otherwise hydrogen-covered 4H-SiC(000-1), reaction N2(g) → N2* (addition to dangling bonds; one N atom bonds to each site) at two neighbouring top atoms (bare C and bare C), periodic surface cell, 0.98 nm²
functional: transition-state theory on rev-vdW-DF2//r²SCAN+rVV10
remark: r2SCAN+rVV10 missed its lab check on barriers; a spin crossing wasn't calculated; its electronic state is in doubt
log₁₀ of the rate of crossing the barrier from the gas, per free site, in s⁻¹, at p = 1 Torr and T = 1100 °C: 2.1
log₁₀ of the rate of crossing the barrier from the gas, per free site, in s⁻¹, at p = 1 Torr and T = 1350 °C: 2.3
log₁₀ of the rate of crossing the barrier from the gas, per free site, in s⁻¹, at p = 1 Torr and T = 1600 °C: 2.6

gaseous WO2I2⁻, doublet, anion of: diiododioxotungsten
functional: ωB97X-D3(BJ)
E_ZPE: 0.197 eV
lowest vibrational frequency in the harmonic approximation: 60 1/cm
highest harmonic vibrational frequency: 1020 1/cm

low-k organosilicate glass (SiCOH) with a 1:1 CH3:Si ratio (Si22C22O33H66 supercell), reaction Si-O + H2O → Si-OH + H-O of one molecule with one Si-O bond, lowest-lying among such bonds considered
functional: r²SCAN+rVV10
remark: barely checked against measurements; the glass is a bond-switching model; probably about 0.2 eV too low, to judge by coupled cluster on molecules
E(TS) − E(free molecule) − E(empty glass): 0.97 eV

gas-phase reaction Y(NHMe)3 → Y(NHMe)2 + NHMe
functional: a collision-limit estimate on PBE0-D3(BJ)
remark: not checked against measurements
upper-bound log10 k(p→∞) at 200 °C, with k in s⁻¹: -20.1
upper-bound log10 k(p→∞) at 300 °C, with k in s⁻¹: -13.3
upper-bound log10 k(p→∞) at 400 °C, with k in s⁻¹: -8.5